Computed values

At the PW91 level, tricobalt tetraselenide (Co<sub>3</sub>Se<sub>4</sub>) [Fd-3m] (at the lattice parameters of Co<sub>3</sub>S<sub>4</sub>) shows a computed band gap of 0.00 eV.

At the RPBE level, SrCo2Ge2 [I4/mmm] shows a volume of 18.4 Å³/atom.

According to LDA, Al<sub>2</sub>CGeMg [P3m1] (under an applied pressure of 3 GPa) has a density of states within about 0.2 eV of the Fermi level of 0.178 states/eV per atom.

According to RPBE, Mo<sub>5</sub>Nb [Cmmm] (under biaxial strain of +1% in the (001) plane) has a computed band gap of 0.00 eV.

According to PBEsol+D3(BJ), Mg<sub>2</sub>Se<sub>3</sub>TeZn<sub>2</sub> [Cm] (at the lattice parameters of Mg<sub>2</sub>Cd<sub>2</sub>Se<sub>3</sub>Te) has a computed band gap of 0.98 eV.

At the PBE level, ClGeHO [Pmm2] shows a formation energy of -0.78 eV/atom.

According to MACE-MPA-0 (machine-learned potential), BrCsPSc [R3m] has a volume of 30.9 Å³/atom.

According to PW91, AgLiMg<sub>2</sub> [Fm-3m] (uniaxially strained by +1.5% along [111], zero transverse strain) has a density of states within about 0.2 eV of the Fermi level of 0.347 states/eV per atom, a mean Fermi velocity of 10.25 10⁵ m/s, an energy relative to the unstrained cell of 1.176 meV/atom and a uniaxial stress, positive in tension of 1.395 GPa.